Computed values

compound  system  theory  remark  log10 of the ratio of the uptake rate on Mo(110) to that on Si$_{3}$N$_{4}$ at 150 °C  log10 of the ratio of the uptake rate on Mo(110) to that on Si$_{3}$N$_{4}$ at 250 °C  log10 of the ratio of the uptake rate on Mo(110) to that on Si$_{3}$N$_{4}$ at 350 °C
bare Mo(110) vs. amorphous Si$_{3}$N$_{4}$ (4.3 nm⁻² NH$_{2}$, 4.3 nm⁻² NH)  initial uptake of Mo(CO)6 after the inhibitor trimethylamine (100 Pa; a full layer wherever it stays), precursor pressure at the surface 10 Pa  transition-state theory on rev-vdW-DF2//r2SCAN+rVV10 (no better than guessing on published processes)  this method missed its lab check on sticking probabilities; first steps on ideal surfaces, not a film's selectivity; one patch of a glass that a learned potential made; the slab has a lower form; this approach missed its lab check on selectivity; uptake on Mo(110) is rough  8.0  6.2  5.0